First-principles data

Formula & Case & Theory & Remark & Change in oxygen K-edge X-ray absorption onset energy from that of the same atom without the defect [eV] & Defect-induced shift of the same atom's O K-edge absorption centroid [eV] \\
\hline
InGaZnO$_4$ in the amorphous state & O atom (neighbours Zn at 1.97 Å (which has 4 O), Zn at 2.04 Å (3 O), Zn at 2.07 Å (4 O), In at 2.13 Å (5 O); 2.78 Å from the defect) at an O vacancy (charge 0; the missing O was bonded to 1 Ga and 2 Zn; nearest metals Zn at 1.6 Å, Ga at 1.7 Å, Zn at 1.8 Å, Zn at 2.7 Å and Zn at 3.3 Å) & r²SCAN with half a core hole & such values missed their lab check; a learned potential made the glass & 0.02 & -0.14 \\